{"formula": "reaction in which peracetic acid oxidizes the Ge–Sn bond of the GeSn model cluster GeF3–SnH3 in water", "case": "microsolvated by 3 additional H2O, etchant at 1 M, multistep oxidative route, not the lowest identified", "xc": "PBE0-D3(BJ)/SMD//B3LYP-D4", "remark": "this method missed its lab check; rough, as a constrained structure stands in for a saddle", "Gibbs free energy barrier at 25 °C (largest rise from the reactants or any preceding minimum) [kJ mol⁻¹]": 74.9}
{"formula": "the aqueous cleavage of the Si-Ge bond of SiH(GeH3)(OH)-GeH3 (a cluster model of SiGe) by OH⁻", "case": "3 further explicit waters, etchant at 1 mol/L, associative path", "xc": "ωB97M-V/SMD//B3LYP-D4", "remark": "this method missed its lab check; ωB97M-V's barriers for Ge and SiGe are far above those from measured etch rates", "Gibbs free energy barrier at 25 °C (largest rise from the reactants or any preceding minimum) [kJ mol⁻¹]": 51.8, "base-10 logarithm of the per-bond Eyring rate in s⁻¹ at 25 °C and an etchant concentration of 1 mol L⁻¹": 3.7, "log10 of the bimolecular Eyring rate constant per bond (L mol⁻¹ s⁻¹, 25 °C, dilute limit)": 6.3}
{"formula": "breaking of the Si–C bond in Si(OH)F2-CH2SiH3 (model cluster for SiC or SiCO) by aqueous HF", "case": "3 additional explicit waters, etchant concentration 1 mol/L, associative mechanism, alternative to the lowest-energy path located", "xc": "ωB97M-V/SMD//B3LYP-D4", "remark": "this method missed its lab check", "Gibbs free energy barrier at 25 °C (largest rise from the reactants or any preceding minimum) [kJ mol⁻¹]": 146.4}
{"formula": "SiH(SiH3)2-F + H2O (aqueous Si-F cleavage assisted by HF, cluster model of halogen-etched Si)", "case": "1 M etchant, +3 explicit H2O, direct reaction, no adduct formed", "xc": "LC-ωPBE-D3(BJ)/SMD//B3LYP-D4", "remark": "this method missed its lab check", "Gibbs free energy barrier at 25 °C (largest rise from the reactants or any preceding minimum) [kJ mol⁻¹]": 62.9, "base-10 logarithm of the per-bond Eyring rate in s⁻¹ at 25 °C and an etchant concentration of 1 mol L⁻¹": 1.8}
{"formula": "aqueous Si(OH)3-NHCH3 + H3PO4 reaction (Si–N cleavage, SiCN cluster model)", "case": "associative pathway, 3 additional explicit waters, etchant concentration 1 mol/L", "xc": "ωB97M-V/SMD//B3LYP-D4", "remark": "this method missed its lab check; ωB97M-V's Si-N barriers are far below those from measured etch rates", "Gibbs free energy barrier at 25 °C (largest rise from the reactants or any preceding minimum) [kJ mol⁻¹]": 29.5, "base-10 logarithm of the per-bond Eyring rate in s⁻¹ at 25 °C and an etchant concentration of 1 mol L⁻¹": 7.6}
{"formula": "reaction in which peracetic acid oxidizes the Si–Ge bond of the SiGe model cluster SiF3–GeH3 in water", "case": "1 M etchant, +3 explicit H2O, multi-step oxidation", "xc": "ωB97M-V/C-PCM//B3LYP-D4", "remark": "this method missed its lab check; ωB97M-V's barriers for Ge and SiGe are far above those from measured etch rates", "Gibbs free energy barrier at 25 °C (largest rise from the reactants or any preceding minimum) [kJ mol⁻¹]": 61.5, "base-10 logarithm of the per-bond Eyring rate in s⁻¹ at 25 °C and an etchant concentration of 1 mol L⁻¹": 2.0}
{"formula": "the aqueous cleavage of the Si-O bond of Si(OSiH3)2(CH3)-OSiH3 (a cluster model of a low-k organosilicate) by HF with H3O⁺", "case": "3 further explicit waters, etchant at 1 mol/L, its parts already together, an alternative to the lowest path found, associative path", "xc": "LC-ωPBE-D3(BJ)/SMD//B3LYP-D4", "remark": "this method missed its lab check", "Gibbs free energy barrier at 25 °C (largest rise from the reactants or any preceding minimum) [kJ mol⁻¹]": 89.2}
{"formula": "aqueous cleavage of the Hf-N bond of Hf(NH2)3-NHHf(NH2)3 (a cluster model of a nitrogen-rich nitride of Hf) by H2O2 (keeping its O-O bond)", "case": "with 3 more explicit water molecules and 1 mol dm⁻³ etchant, entering group attaches to the metal first, not the most favourable route found", "xc": "ωB97M-V/C-PCM//B3LYP-D4", "remark": "this method missed its lab check; the metal has fewer neighbors than in many solids, so may react far more easily than its film; the metal may hold too few waters; ωB97M-V's barriers on metals are below measured ones; forms with a further bridge, which can be much lower, were left out", "Gibbs free energy barrier at 25 °C (largest rise from the reactants or any preceding minimum) [kJ mol⁻¹]": 71.1}
{"formula": "aqueous Ge-Si scission with OH⁻ as the etching species (Ge(SiH3)2(OH)-SiH3 cluster for SiGe)", "case": "3 additional explicit waters, etchant concentration 1 mol/L, associative mechanism, alternative to the lowest-energy path located", "xc": "r²SCAN-D4/SMD//B3LYP-D4", "remark": "this method missed its lab check; rough, as a constrained structure stands in for a saddle; ωB97M-V's barriers for Ge and SiGe are far above those from measured etch rates", "Gibbs free energy barrier at 25 °C (largest rise from the reactants or any preceding minimum) [kJ mol⁻¹]": 88.7}
{"formula": "the aqueous cleavage of the Ge-Ge bond of GeF3-GeH3 (a cluster model of germanium) by OH⁻", "case": "3 further explicit waters, etchant at 1 mol/L, associative path", "xc": "ωB97M-V/SMD//B3LYP-D4", "remark": "this method missed its lab check; ωB97M-V's barriers for Ge and SiGe are far above those from measured etch rates", "Gibbs free energy barrier at 25 °C (largest rise from the reactants or any preceding minimum) [kJ mol⁻¹]": 137.7, "base-10 logarithm of the per-bond Eyring rate in s⁻¹ at 25 °C and an etchant concentration of 1 mol L⁻¹": -11.3, "log10 of the bimolecular Eyring rate constant per bond (L mol⁻¹ s⁻¹, 25 °C, dilute limit)": -0.4}
{"formula": "Ge-H bond cleavage in GeH(SiH3)(OH)-H (SiGe cluster model) by aqueous OH⁻", "case": "3 additional explicit waters, etchant concentration 1 mol/L, associative mechanism, alternative to the lowest-energy path located", "xc": "r²SCAN-D4/SMD//B3LYP-D4", "remark": "this method missed its lab check; ωB97M-V's barriers for Ge and SiGe are far above those from measured etch rates", "Gibbs free energy barrier at 25 °C (largest rise from the reactants or any preceding minimum) [kJ mol⁻¹]": 91.5}
{"formula": "rupture of the Si–Ge bond of SiH2(GeH3)-GeH3 (a molecular model of SiGe) on water attack assisted by 1,2-diaminoethane in aqueous medium", "case": "associative pathway, 3 additional explicit waters, etchant concentration 1 mol/L", "xc": "r²SCAN-D4/SMD//B3LYP-D4", "remark": "this method missed its lab check; ωB97M-V's barriers for Ge and SiGe are far above those from measured etch rates", "Gibbs free energy barrier at 25 °C (largest rise from the reactants or any preceding minimum) [kJ mol⁻¹]": 66.2, "base-10 logarithm of the per-bond Eyring rate in s⁻¹ at 25 °C and an etchant concentration of 1 mol L⁻¹": 1.2}
{"formula": "aqueous cleavage of the Si-O bond of SiH2(OSiH3)-OSiH3 (a cluster model of hydrogen silsesquioxane) by water (helped by H3PO4)", "case": "3 additional explicit water molecules, 1 M etchant, direct pathway without an adduct, not the lowest path found", "xc": "PBE0-D3(BJ)/SMD//B3LYP-D4", "remark": "this method missed its lab check", "Gibbs free energy barrier at 25 °C (largest rise from the reactants or any preceding minimum) [kJ mol⁻¹]": 75.8}
{"formula": "Si–O bond cleavage by HCl in the low-k organosilicate cluster model Si(CH3)(OH)2-OSiH3 in aqueous solution", "case": "3 more explicit waters, c(etchant) = 1 mol/L, etchant preassembled, direct reaction with no adduct, alternative to the lowest route found", "xc": "ωB97M-V/C-PCM//B3LYP-D4", "remark": "this method missed its lab check", "Gibbs free energy barrier at 25 °C (largest rise from the reactants or any preceding minimum) [kJ mol⁻¹]": 89.9}
{"formula": "rupture of the Ge–Si bond of GeH2(SiH3)-SiH3 (a molecular model of SiGe) on water attack assisted by 1,2-diaminoethane in aqueous medium", "case": "1 M etchant, +3 explicit H2O, direct reaction, no adduct formed", "xc": "ωB97M-V/SMD//B3LYP-D4", "remark": "this method missed its lab check; rough, as its top isn't a saddle; ωB97M-V's barriers for Ge and SiGe are far above those from measured etch rates", "Gibbs free energy barrier at 25 °C (largest rise from the reactants or any preceding minimum) [kJ mol⁻¹]": 141.5, "base-10 logarithm of the per-bond Eyring rate in s⁻¹ at 25 °C and an etchant concentration of 1 mol L⁻¹": -12.0, "log10 of the bimolecular Eyring rate constant per bond (L mol⁻¹ s⁻¹, 25 °C, dilute limit)": -12.0}
{"formula": "Si-N bond scission by aqueous H3PO4 in SiH(OH)2-NHSiH3 (a model cluster for Si3N4)", "case": "3 additional explicit waters, etchant concentration 1 mol/L, associative mechanism, alternative to the lowest-energy path located", "xc": "r²SCAN-D4/SMD//B3LYP-D4", "remark": "this method missed its lab check; ωB97M-V's Si-N barriers are far below those from measured etch rates", "Gibbs free energy barrier at 25 °C (largest rise from the reactants or any preceding minimum) [kJ mol⁻¹]": 41.1}